(0001) surface of β-Si3N4 terminated by NH2 (6.0 nm⁻²) and NH (6.0 nm⁻²), etch step (*N)2(*NH)Ge(NH2) + HF(g) + H2O(g) → (*N)2(*NH)GeF + H2O(g) + NH3(g) (HF replacing NH2, with H2O as the proton's relay; Ge in place of the reacting Si atom), 1.50 nm² surface cell
functional: r2SCAN+rVV10
remark: not checked against measurements
co-adsorption energy of the two reactant molecules (negative if bound): -1.57 eV

α-cristobalite SiO2(101) with a single-silanol surface concentration of 4.9 × 10¹⁴ cm⁻², reaction O-La(iPrCp)2* + H2O + H2O → O-La(iPrCp)(OH)* + iPrCpH + H2O (co-reactant's ligand exchange; following O-H* + La(iPrCp)3 → O-La(iPrCp)2* + iPrCpH; the grafted La is bonded to two O and two OH of the surface), 1.63 nm² supercell
functional: r2SCAN+rVV10
remark: not checked against measurements
co-adsorption energy of both molecules before reaction, negative if bound: -1.72 eV
E(separated products) − E(separated reactants): 0.49 eV
overall reaction energy at the most favourable site found (isolated reactants → isolated products): 0.43 eV
energy of the adsorbed products relative to the separated reactants, prior to desorption: -1.01 eV
product desorption energy, both gaseous products: 1.50 eV